First-principles data

When Sr on Al's site in wurtzite AlN in P63mc (charge +2, spin 3/2, about Cs symmetry, nucleus: Al with 4 N at 1.85 to 1.94 Å, 1.94 Å from the atom with the most spin, mean of 2 alike) is calculated with PBEsol on HSE06 geometries (remark: the ground state is unsure; the isotropic part lacks core polarization), the isotropic component of the aluminum-27 hyperfine interaction is -4.90 MHz and the b(²⁷Al) = (A∥ − A_iso)/2 is 0.21 MHz. We ran DD-PBE0 on HSE06 geometries on a pair made of a F substitutional on O and a C substitutional on O in alpha-Al2O3 (charge +1, spin 1, about C1 symmetry, nucleus: Al with 5 O at 1.85 to 1.99 Å and 1 C at 1.97 Å, 1.97 Å from the atom with the most spin) (remark: the ground state is unsure; the isotropic part lacks core polarization) and found that its isotropic component of the aluminum-27 hyperfine interaction is 12.7 MHz and its b(²⁷Al) = (A∥ − A_iso)/2 is 4.33 MHz.